Simulation summary

| Formula | Symmetry | Case | Theory | Remark | Density of states within about 0.4 eV of the Fermi level [states/eV per atom] |
|---|---|---|---|---|---|
| phi-AgIn2 | - | neutral In vacancy, 24-atom cell | GGA-PBEsol | - | 0.420 |
| CuNiSe2 | P3m1 | - | GGA-PBEsol | - | 0.540 |
| ω-tungsten diboride | - | Cl incorporated on the B sublattice (site 3 of 3), 12.5% Cl | PW91 | - | 0.368 |
| 4H-metallic silver | P6_3/mmc | - | GGA-PBE | doubtful | 0.263 |